First-principles data

compound & space group & method & mean distance from the Zn site to its 6 nearest neighbours [Å] \\
\hline
monoclinic SeTe4Zn5 & #12 & GGA-PBE & 2.857 \\